DFT results

Q: What does DFT (r2SCAN) give for Al<sub>35</sub>H<sub>3</sub>N<sub>36</sub> in P3m1?
A: The density is 3.20 g/cm³, the energy above competing phases is 12 meV/atom and the cohesive energy is 5.67 eV/atom.

Task: estimate the DFT (r2SCAN) result for ordered In<sub>0.2</sub>Al<sub>0.8</sub> in P-3.
Answer: density 4.07 g/cm³, energy above competing phases 42 meV/atom, cohesive energy 3.31 eV/atom and states at Fermi level 0.40 per eV per atom

Task: estimate the r²SCAN+rVV10 result for CsAlTe2 in I-42d.
Answer: density 4.44 g/cm³, energy above competing phases 53 meV/atom and cohesive energy 3.33 eV/atom

Task: estimate the DFT (r2SCAN) result for FeOs in Pm-3m.
Answer: density 15.78 g/cm³, energy above competing phases 134 meV/atom, cohesive energy 6.26 eV/atom and states at Fermi level 0.76 per eV per atom

Q: What does DFT (r2SCAN) give for Nb<sub>2</sub>O<sub>7</sub>Sn<sub>2</sub> in Iba2?
A: The density is 5.60 g/cm³, the energy above competing phases is 89 meV/atom and the cohesive energy is 5.85 eV/atom.

Q: What does DFT (r2SCAN) give for LiSi<sub>7</sub>SnY<sub>7</sub> in Pmmn?
A: The density is 4.47 g/cm³, the energy above competing phases is 22 meV/atom, the cohesive energy is 4.96 eV/atom and the states at Fermi level is 0.45 per eV per atom.

Q: What does r²SCAN+rVV10 give for RbCa2AsBr2 in P-3m1?
A: The density is 3.58 g/cm³, the energy above competing phases is 25 meV/atom and the cohesive energy is 3.73 eV/atom.

Task: estimate the DFT (r2SCAN) result for Pd8CuSb2 in Immm.
Answer: density 10.86 g/cm³, energy above competing phases 15 meV/atom, cohesive energy 4.12 eV/atom and states at Fermi level 0.31 per eV per atom

Q: What does r²SCAN+rVV10 give for As<sub>3</sub>B<sub>5</sub>S<sub>3</sub> in Cc?
A: The density is 4.08 g/cm³, the energy above competing phases is 67 meV/atom and the cohesive energy is 4.78 eV/atom.

Task: estimate the DFT (r2SCAN) result for LaPdZn in Pnma.
Answer: density 7.99 g/cm³, energy above competing phases -28 meV/atom, cohesive energy 3.89 eV/atom and states at Fermi level 0.73 per eV per atom

Task: estimate the DFT (r2SCAN) result for MoN<sub>3</sub>ReV in R-3m.
Answer: density 10.68 g/cm³, cohesive energy 6.02 eV/atom and states at Fermi level 0.30 per eV per atom

Q: What does DFT (r2SCAN) give for LiSn2F9 in P-3c1?
A: The density is 4.46 g/cm³, the energy above competing phases is -12 meV/atom and the cohesive energy is 4.11 eV/atom.

Q: What does DFT (r2SCAN) give for Ag4SiO4 in P42/n?
A: The density is 6.65 g/cm³, the energy above competing phases is -9 meV/atom and the cohesive energy is 4.16 eV/atom.

Task: estimate the DFT (r2SCAN) result for MoO<sub>2</sub> in Pnma.
Answer: density 6.53 g/cm³, energy above competing phases 28 meV/atom and cohesive energy 5.85 eV/atom
In experiments on MoO2 (P21/c), the cohesive energy is 6.03 eV per atom (heats of formation). In experiments on MoO2 (rutile-type), the density is 6.47 g/cm³.

Task: estimate the r²SCAN+rVV10 result for Na3CoPt2Sn3 in P-62m.
Answer: density 8.01 g/cm³, energy above competing phases 215 meV/atom, cohesive energy 3.64 eV/atom and states at Fermi level 0.39 per eV per atom

Q: What does DFT (r2SCAN) give for K<sub>2</sub>Nb<sub>5</sub>O<sub>8</sub> in P4/mmm?
A: The density is 5.41 g/cm³, the energy above competing phases is 65 meV/atom, the cohesive energy is 6.16 eV/atom and the states at Fermi level is 0.26 per eV per atom.